With rev-vdW-DF2, we obtain for the dissociation of adsorbed CCO into adsorbed C2 and O on Rh(211) (remark: this method missed its lab check) an activation barrier from the adsorbed reactant of 1.83 eV.
With r²SCAN+rVV10//rev-vdW-DF2, we obtain for the reaction cod* → cyclo[CCH2CH2CHCHCH2CH2CH]* + H* on Ru(0001) (cod: 1,5-cyclooctadiene) (remark: the same calculation in rev-vdW-DF2 missed its lab check) an activation barrier from the adsorbed reactant of 0.15 eV and an energy of the transition state relative to the gas-phase reactant of -2.70 eV.
With rev-vdW-DF2, we obtain for the dissociation of adsorbed SiHCl2 into adsorbed SiCl2 and H on Mo(321) (remark: this method missed its lab check; a reactant or product has no intact minimum; further bonds break past the saddle) an activation barrier from the adsorbed reactant of 0.11 eV.
Calculations on the dissociation of adsorbed SiCl2(CH3)2 into adsorbed SiCl(CH3)2 and Cl on Ir(111) with RPBE//rev-vdW-DF2 (remark: the reactant is unbound in this method, so this means little) yield an activation barrier from the adsorbed reactant of 0.91 eV.
With optB88-vdW//rev-vdW-DF2, we obtain for the reaction NHN* → N2* + H* on Cu(111) (remark: the same calculation in rev-vdW-DF2 missed its lab check; the saddle is mainly another motion than the bond's breaking) an activation barrier from the adsorbed reactant of 0.43 eV.
With rev-vdW-DF2, we obtain for the dissociation of adsorbed SiCl2F2 into adsorbed SiCl2F and F on Si/Ti-terminated C54 TiSi2(131) (a < b < c setting) (remark: this method missed its lab check; DFT didn't follow the whole path) an activation barrier from the adsorbed reactant of 0.30 eV and an energy of the transition state relative to the gas-phase reactant of -0.38 eV.
With RPBE//rev-vdW-DF2, we obtain for the surface dissociation step Ni(CH2CHCH2)* + * → Ni(CH2CHCH)* + H* on Al/Ni-terminated NiAl(110) an activation barrier from the adsorbed reactant of 1.52 eV.
With optB88-vdW//rev-vdW-DF2, we obtain for the dissociation of adsorbed MoH into adsorbed Mo and H on Si-terminated tetragonal MoSi2(112) (remark: the same calculation in rev-vdW-DF2 missed its lab check; the barrier may be too low, as DFT didn't follow the whole path) an activation barrier from the adsorbed reactant of 0.71 eV.
With rev-vdW-DF2, we obtain for cleavage of iodine from surface-bound AlFI2, with AlFI and I both staying adsorbed, on Al3Ta(110) terminated by aluminum (remark: this method missed its lab check; the top lies below the separated reactants or products) an activation barrier from the adsorbed reactant of 0.47 eV and an energy of the transition state relative to the gas-phase reactant of -2.18 eV.